DFT results

harmonic transition-state theory on RPBE//rev-vdW-DF2 predicts that the reaction TaCp2* + H* → Ta(Cp)* + CpH* on Si-terminated TaSi2(10-12) (remark: the saddle is only one stage's, and another may be higher; the barrier may be far too high, as the path may not begin at the reactant's lowest pose; DFT didn't follow the whole path) has a log10 of the forward rate constant in s⁻¹ at 200 °C, per site at unit coverages of -0.2, a log10 of the forward rate constant in s⁻¹ at 300 °C, per site at unit coverages of 2.1, a log10 of the forward rate constant in s⁻¹ at 400 °C, per site at unit coverages of 3.7 and a common logarithm of the rate constant of the back reaction in s⁻¹ per site, at 300 °C and unit coverages of -8.1.

PBE0-D3(BJ)//ωB97X-D3(BJ) predicts that the gas-phase insertion Si(CH3)4 + SiCl2 → CH3Si(CH3)2SiCl2CH3 has a reaction enthalpy ΔH_r (298 K) of -171.4 kJ/mol.

ωB97X-D3(BJ) predicts that TS(Pt(CH3)2(CO)2 + SiH2Cl2 → PtH(SiHCl2)(CH3)2(CO)2, gas-phase oxidative addition) (reaction path with 2S+1 = 1) has an imaginary frequency magnitude of 163 1/cm and a Hirshfeld fragment charge (first reactant) of 0.14 e.

r2SCAN+rVV10//rev-vdW-DF2 predicts that SiHCl2 adsorbed on Co/Si-terminated CoSi(100) precovered with 1.3 iPr-amd per nm² (1.56 nm² cell, iPr-amd: N,N'-diisopropylacetamidinate) (remark: the same calculation in rev-vdW-DF2 missed its lab check on clean surfaces; the slab's lower magnetic state isn't used; the clean surface's cell may differ in width) has a ΔE_ads relative to the clean surface (positive = weaker adsorption) of -0.26 eV.

r2SCAN+rVV10 gives the reaction O-TiBr3* + H2O → O-TiBr2(OH)* + HBr (co-reactant's ligand exchange; following O-H* + TiBr4 → O-TiBr3* + HBr; the grafted Ti is bonded to one O of the surface) on α-cristobalite SiO2(101) with a single-silanol density of 4.9 nm⁻² (simulation cell of area 1.63 nm²) a theoretical band gap of the thin slab before the reaction step (surface states included) of 3.53 eV, a theoretical transition-state bandgap of the thin slab with surface states included of 2.50 eV and a theoretical thin-slab band gap including surface states after the reaction and removal of any gaseous product of 3.95 eV.

PBE0-D3(BJ)/SMD//B3LYP-D4 with 12 explicit outer waters gives [Mn(H2O)6]^3+ + C2O4^2- = [Mn(C2O4)(H2O)4]^+ + 2 H2O (aqueous) (ligand, in any protonation state: oxalate) (remark: the same calculation in ωB97M-V/SMD missed its lab check; the method's mean absolute error on like measurements is 3.3 log units) a log10 of the complex formation constant at 25 °C of 14.7.

transition-state theory on RPBE//r2SCAN+rVV10 gives the reaction P(SiH3)3(g) → P(SiH3)2* + SiH3* (dissociative adsorption) at neighbouring atoms of two dimers in one row (bare Si and bare Si) on otherwise H-covered Si(001)-2×1 (2.36 nm² cell) (remark: r2SCAN+rVV10 missed its lab check on barriers; a lower path may exist) a log10 of the rate coefficient in s⁻¹ for crossing the barrier out of the adsorbed state at 400 °C of 11.5, a log10 of the rate coefficient in s⁻¹ for crossing the barrier out of the adsorbed state at 600 °C of 11.8, a log10 of the rate coefficient in s⁻¹ for crossing the barrier out of the adsorbed state at 800 °C of 11.9 and a log10 of the rate coefficient in s⁻¹ for crossing the barrier out of the adsorbed state at 1000 °C of 12.1.

rev-vdW-DF2//r2SCAN+rVV10 gives the reaction O-H* + Ta(NMe2)5 → O-Ta(NMe2)4* + HNMe2 (first ligand exchange) on monoclinic HfO2(-111) with a hydroxylated surface: terminal OH 2.3 nm⁻², bridging OH 2.3 nm⁻², H2O 2.3 nm⁻² (surface supercell of 1.31 nm²) (remark: r2SCAN+rVV10 missed its lab check on barriers) an activation energy from the adsorbed state of 0.29 eV, an energy of the transition state above the separated reactants of -0.43 eV and a reverse barrier height with respect to the products in their adsorbed state of 0.50 eV.

RPBE at r2SCAN's lattice predicts that a C–Ga defect pair (CO–GaIn) in bixbyite In2O3 (Ia-3) (charge +4, C1 symmetry, local vibrational mode: the 2nd highest of 3 found about its light atoms) (remark: its lab check passed, but had no case like this; the defect has a further local mode, which wasn't calculated) has a harmonic vibrational frequency of 1355 1/cm.

optB88-vdW//rev-vdW-DF2 gives MoO2(acac)2 adsorbed on Mo(321) precovered with 7.8 O per nm² (1.67 nm² cell, acac: acetylacetonate) (remark: the same calculation in rev-vdW-DF2 missed its lab check on clean surfaces) an E_ads (negative if bound) of -3.85 eV.

r2SCAN predicts that the 12 non-hydroxyl O atoms (those within 4 Å of the defect) at interstitial H (charge -1; as a hydroxyl; nearest metals Ga at 2.3 Å, Ga at 2.5 Å, Ga at 2.6 Å, Zn at 2.6 Å and In at 2.6 Å) in amorphous phase of In-Ga-Zn-O with 2:1:2 cation stoichiometry (remark: not checked against measurements; a learned potential made the glass; metals trap two of the electrons, and in HSE06 such forms are almost never as stable as charge +1; includes a lasting rearrangement of the glass; without the cell's charged background, about 0.2 eV higher per unit of positive charge) has an average initial-state O 1s core-level binding energy shift relative to the same atoms in the defect-free structure of -0.10 eV.

r2SCAN+rVV10 with PBEsol's Born charges and ε∞ gives the Ruddlesden-Popper form of Sr4Hf3O10 (coherent (001) film at 0% biaxial strain, one P21/c domain, ideal R-P cell axes chosen so that a ≤ b, 0 K, strain held constant) (remark: not checked against measurements; the Ruddlesden-Popper cell can't hold tilts that may lower it) a smallest principal value of the zero-frequency dielectric tensor of 18.9, an intermediate principal static dielectric constant of 23.8 and a highest principal value of the static permittivity tensor of 32.1.

PBEsol on r2SCAN geometries predicts that an interstitial Ni atom in normal-density a-SiO2 generated by bond switching (averaged over cells with only the lowest-energy site of each counted) (remark: not checked against measurements; the glass is a bond-switching model) has a (2+/+) defect level above the top of the valence band of 0.80 eV, a (+/0) defect level above the top of the valence band of 2.81 eV and an acceptor ionization energy (0/-) of 5.01 eV.

HISS gives a C_3≡Si• defect near the interface of SiO2 on the polar faces of 4H-SiC (0.8 Å into the 4H-SiC from interface 1, the Si face, (0001), of 4H-SiC against SiO2, total charge 0, reaction: Si-H + H′2 → Si-H′ + HH′) (remark: one path at one site in one model; an end point may not be fully relaxed; the same calculation in HSE06 missed its lab check) a TS energy vs. isolated neutral passivated site + H2(g) of 3.06 eV.

PBEsol predicts that the band of the rock of CH3 bonded to N (the 3rd highest in wavenumber of 4 such; 3 modes per cell) at the reacting site after the step N-H* + Hf(NMe2)4 → N-Hf(NMe2)3* + HNMe2 on a-Si3N4 with NH2 and NH surface densities of 4.3 and 4.3 nm⁻² (simulation cell of 1.2 nm²) (remark: such values missed their lab check in r2SCAN+rVV10; one small patch, and a learned potential made the glass; the product may have lower forms) has an intensity-weighted band center in the harmonic approximation of 1101 1/cm.

HSE06 on r2SCAN geometries gives cleavage through a sheet of Te on N sites in the (10-10) plane of AlN (P63mc) (wurtzite structure, 1.62 Te per nm² or 1 per 4 primitive cells of the plane, neutral cell, cut between atomic planes 1.79 Å apart, with Al and N outermost on both sides) (remark: not checked against measurements; may depend on the slab's thickness) a segregation energy per Te atom from the bulk to the relaxed fracture surface (negative for an embrittler) of -7.79 eV, a relative change in relaxed work of separation with respect to the pure crystal of -43.2 % and a relaxed cleavage energy (sum over both faces) of 2.65 J/m^2.